First-principles data

r²SCAN gives Heusler MnNi2Ge (space group Fm-3m, no. 225) a density of states within about 0.2 eV of the Fermi level of 0.540 states/eV per atom, a mean Fermi velocity of 5.059 10⁵ m/s, a spin polarisation near the Fermi level of -23.64 % and a largest spin moment on one atom of 3.675 μB.

GGA-PBEsol predicts that orthorhombic ZrNiSi2 (space group Pmc21, no. 26) has a density of states within about 0.2 eV of the Fermi level of 0.574 states/eV per atom.

GGA-PBEsol gives orthorhombic Nb2CSi (space group Pmmn, no. 59) a density of states within about 0.2 eV of the Fermi level of 0.551 states/eV per atom.

GGA-PBEsol predicts that a sheet of Pd5AlI2 (-0.75% uniaxial strain in its plane, at right angles to a shortest lattice vector) has a density of states within about 0.2 eV of the Fermi level of 0.379 states/eV per atom, an energy relative to the unstrained cell of 0.296 meV/atom and a uniaxial stress, positive in tension of -0.599 N/m.

DFT-LDA gives hexagonal In2VCS (space group P-6m2, no. 187) a density of states within about 0.2 eV of the Fermi level of 0.637 states/eV per atom and a largest spin moment on one atom of 0.000 μB.

GGA-PBEsol predicts that cubic Sr2FeCuO6 (space group Fm-3m, no. 225) (uniaxially strained by +2.4% along [111]) has a density of states within about 0.2 eV of the Fermi level of 0.444 states/eV per atom, a spin polarisation near the Fermi level of -37.85 %, a largest spin moment on one atom of 2.316 μB and an energy relative to the unstrained cell of 3.919 meV/atom.

GGA-PBEsol gives hexagonal La2AlAs3 (space group P-6m2, no. 187) a density of states within about 0.2 eV of the Fermi level of 0.507 states/eV per atom.

SCAN predicts that TiZr4N5 (space group Immm) has a density of states within about 0.2 eV of the Fermi level of 0.349 states/eV per atom.

DFT-LDA gives tetragonal Ti5CN4 (space group I4/m, no. 87) a density of states within about 0.2 eV of the Fermi level of 0.364 states/eV per atom.

GGA-PBE gives hexagonal MoP (space group P63/mmc, no. 194) a density of states within about 0.2 eV of the Fermi level of 0.425 states/eV per atom and a mean Fermi velocity of 6.018 10⁵ m/s.

LAK predicts that trigonal HfWCN (space group P3m1, no. 156) (using the HfNbCN cell parameters) has a density of states within about 0.2 eV of the Fermi level of 0.480 states/eV per atom and a mean Fermi velocity of 4.220 10⁵ m/s.

GGA-PBEsol gives cubic Sn3Bi2 (space group Pn-3m, no. 224) (remark: doubtful: the k-mesh, or the interpolation on it, may be too coarse) a density of states within about 0.2 eV of the Fermi level of 0.303 states/eV per atom.

optB88-vdW predicts that Ge2C3 (space group R3m) (-3% biaxial strain in the (0001) plane, other dimensions held) (remark: doubtful) has a density of states within about 0.2 eV of the Fermi level of 0.145 states/eV per atom.

r²SCAN gives monoclinic Ti2P2As3I3 (space group Cm, no. 8) a density of states within about 0.2 eV of the Fermi level of 0.349 states/eV per atom.

GGA-PBE gives B2 ZnAu (using the TiAu cell parameters) a density of states within about 0.2 eV of the Fermi level of 0.254 states/eV per atom and a mean Fermi velocity of 15.14 10⁵ m/s.

GGA-PBEsol gives cubic Sr2MgOsO6 (space group Fm-3m, no. 225) a density of states within about 0.2 eV of the Fermi level of 0.427 states/eV per atom, a spin polarisation near the Fermi level of 46.96 % and a largest spin moment on one atom of 1.104 μB.